monoclinic lithium hexachloroindate(010) surface by r²SCAN+rVV10 → surface energy 0.18 J/m²
AcTaO4 (Cmc21), (010) surface by r²SCAN+rVV10 → surface energy 0.90 J/m²
BaZn (Pm-3m), (211) surface by DFT (PBE) → surface energy 0.47 J/m²
L12 Co3Ta(111) surface (#221), non-spin-polarized by DFT (PBE) → surface energy 2.75 J/m²